With PBEsol at r2SCAN's lattice, we obtain for a complex of hafnium on the lanthanum site and nitrogen on the oxygen site (Hf_La–N_O) in hexagonal La2O3 (q = -2, 4-fold coordinated O site, C1 symmetry (nearly Cs)) a bond length r(N–Hf) in the defect centre of 2.028 Å.